Calculated properties

Compound; System; Theory; Remark; Core-level C 1s binding energy (from the vacuum level of the adsorbate-free surface, calibrated to one measured line) [eV]
hydroxylated m-HfO2(-111) termination (per nm²: 2.3 terminal OH, 2.3 μ-OH, 2.3 H2O); "C atom (in C12H33HfN4; bonded to 3 H and N; C-N 1.46 Å; one of 3 alike) of reacted Hf(NEtMe)4 (turned into C12H33HfN4 (with H from the slab, on Hf and O)), surface coverage 0.76 nm⁻²"; r2SCAN ΔSCF on r2SCAN+rVV10 geometries; "its lab check passed, but had no case like this; other products may be lower"; 290.18
α-cristobalite SiO2(101) surface with 4.9 F atoms per nm²; "C atom (in C9H17N2Zr; bonded to 3 H and N; one of 4 alike) of reacted ZrCp(NMe2)3 (split into C9H17FN2Zr (with F from the slab, with no bond to the surface) and C2H6N (on Si)), surface coverage 0.61 nm⁻²"; r2SCAN ΔSCF on r2SCAN+rVV10 geometries; "its lab check passed, but had no case like this; other products may be lower"; 291.25